First-principles data

| formula | symmetry | system | theory | remark | result | measured |
|---|---|---|---|---|---|---|
| Al₃PAsSb | Cm | - | PBE | - | calculated lowest direct band-gap energy E_dir 0.903 eV | - |
| Ga₂AlN₃ | I4̄m2 | - | r2SCAN | - | cell length a 3.153 Å; c-axis lattice parameter 13.34 Å; mass per unit volume 5.221 g/cm3; mean nearest-neighbor separation 1.919 Å; mean N–neighbor distance (4 nearest neighbors) 1.929 Å | - |
| Mo4S5Se3 | P3m1 | neutral Mo-on-Se antisite (site 3 of 3), 36-atom cell | LDA | doubtful: the moment doesn't fit the electron count, so bands are partly filled on this k-mesh | total magnetic moment per cell 1.891 μB; maximum local spin moment 1.350 μB | - |
| TiNbRu₂ | Fm3̄m | - | SevenNet-l3i5 (machine-learned potential) | - | volume per atom 15.5 Å3/atom | - |
| α-SnSe | - | 2D slab, 1 layer thick | rev-vdW-DF2 | - | formation energy from the elements -0.33 eV atom⁻¹ | - |
| Cu3Au-type MnPt₃ (1 1 1) | - | t_film = 8.9 Å | PBE | doubtful: it includes the strain energy of another functional's geometry | surface energy γ 1.57 J/m² | - |
| RhIr3O8 | Cmmm | Cl substituting for O (site 2 of 3), 1 in 16 | PBE | doubtful: it includes the strain energy of another functional's geometry | substitutional energy 2.91 eV | - |
| CsRbI2 | R-3m | - | PBEsol0 | - | calculated maximum gap around the Fermi energy 5.424 eV; calculated energy separation between the highest filled and lowest empty states 5.424 eV | - |
| CSi₇ (0 1 0) | Cm | t_film = 5.4 Å | WC | - | WF 4.98 eV | - |
| AuAg9InSn | Pm | Li substituting for Ag (next to 8 Ag, 2 Au and 2 Sn), 1 in 18 | PBEsol | - | substitutional energy -0.77 eV | - |
| B2 KCl | Pm-3m | - | r2SCAN | - | cell length a 3.768 Å; mass per unit volume 2.314 g/cm3; mean nearest-neighbor separation 3.263 Å; min. internuclear distance 3.263 Å | KCl (Fm-3m): density = 1.98 g/cm³ (specific gravity) |
| K₂AgAuO₄ | P1̄ | - | SevenNet-l3i5+D3(BJ) (machine-learned potential) | doubtful: the cell and its end members may not have kept one structure | energy of mixing ΔE_mix (reference states: KAgO₂ and KAuO₂, both in space group P21/c) -15.01 meV atom⁻¹ | - |